| crystal | space group | system | functional | remark | result |
|---|---|---|---|---|---|
| trigonal Ta4Nb5 | P-3m1, No. 164 | (10-10)-oriented surface, 12.0 Å thick film | HSE | doubtful: it includes the strain energy of another functional's geometry | specific surface energy 2.7 J/m² |
| monoclinic PtNiZn3 | C2/c, No. 15 | (010)-oriented surface, 13.6 Å thick film | vdW-DF3-opt2 | doubtful: it includes the strain energy of another functional's geometry | specific surface energy 1.1 J/m² |
| orthorhombic Cs4Pb2Cl4IBr3 | Amm2, No. 38 | - | r²SCAN | - | ΔE_f -1.8 eV/atom |
| tetragonal Hf4CoP | P4/mcc, No. 124 | (101)-oriented surface, 4.0 Å thick film | PBEsol+DMFT | - | calculated electronic band gap 0.0 eV |
| fluorite calcium fluoride | - | barium atom occupying a calcium lattice site, Ba doping level: 12.5% | HSE | - | lattice parameter along the a axis 5.568 Å; average bond length at the dopant site (8 nearest neighbors) 2.566 Å; relative change in volume per atom 5.614 % |
| triclinic BaBi2F12 | P-1, No. 2 | two-dimensional (2D) nanosheet, 2L | HISS | - | ionization potential (IP) 13.2 eV |
| mullite-type Bi2Al4O9 | - | - | GW (G0W0@r²SCAN) | - | calculated maximum gap around the Fermi energy 4.471 eV; calculated E_LUMO − E_HOMO 4.471 eV |
| beta-MgMoO4 | C2/m | Pd substituting for Mo (site 2 of 2), 1 in 4 | r²SCAN | - | energy of substitution 11.5 eV |
| SiTe | P-3m1 | - | r²SCAN+rVV10 | - | lattice parameter along the a axis 3.858 Å; c lattice constant 23.96 Å |
| In6Ga2PtO8 | Fm-3m | Pb substituting for Ga, 1 in 4 | r²SCAN | - | lattice parameter along the a axis 10.16 Å; average bond length at the dopant site (4 nearest neighbors) 2.386 Å; relative change in volume per atom 3.966 % |
| hexagonal WRh3 | P63/mmc, No. 194 | copper atom occupying a tungsten lattice site, on 1 of 6 sublattice sites | PBEsol+DMFT | - | max. long-lived d moment (PM state) 0.092 Bohr magnetons; maximum equal-time d-shell moment 1.278 Bohr magnetons |
| W4Ta7Mo5 | P-43m | - | DFT-LDA | - | density of states N(E) averaged over approximately E_F ± 0.4 eV 0.640 states/eV per atom |